Calculated properties

## clean Cu(111) compared with amorphous SiO$_{2}$ with an OH density of 4.1 nm⁻², initial uptake of methoxo(methyl)bis(methylcyclopentadienyl)hafnium after the inhibitor bis(dimethylamino)dimethylsilane (100 Pa; a layer with a one-molecule gap in each cell wherever it stays), precursor gas at 10 Pa
transition-state theory on optB88-vdW//r²SCAN+rVV10 (no better than guessing on published processes) results
remark: r2SCAN+rVV10 missed its lab check on sticking probabilities; first steps on ideal surfaces, not a film's selectivity; one patch of a glass that a learned potential made; the limits are for a further step that takes 1 s or no time; the reference surface relaxed to a lower form; the slab has a lower form; this approach missed its lab check on selectivity; uptake on Cu(111) may be too high; uptake on SiO2 may be too high
log10 uptake-rate ratio, Cu(111) over SiO$_{2}$, at 150 °C (lower bound): -7.0
log10 uptake-rate ratio, Cu(111) over SiO$_{2}$, at 250 °C (lower bound): -5.6
log10 uptake-rate ratio, Cu(111) over SiO$_{2}$, at 350 °C (lower bound): -4.6
upper limit of log10 of the uptake rate on Cu(111) over that on SiO$_{2}$ at 150 °C: 1.2
upper limit of log10 of the uptake rate on Cu(111) over that on SiO$_{2}$ at 250 °C: 1.0
upper limit of log10 of the uptake rate on Cu(111) over that on SiO$_{2}$ at 350 °C: 0.9